Simulation summary

When Cu2FeF9 (P-3m1) is calculated with r2SCAN+U, the volume is 13 Å³/atom.